DFT results

amorphous SiO2 surface with an OH density of 4.1 nm⁻², reaction CH3O3S* + H2 → MeSO3H + H* at a full inhibitor layer of methanesulfonic acid (bound by MeSO3H + OH* → CH3SO3* + H2O; 3.4 per nm²), lateral cell area: 1.45 nm² / r²SCAN+rVV10 (remark: one patch of a glass that a learned potential made; the slab has a lower form) / Bader charge on the reacting Si atom in the transition state: 3.30 e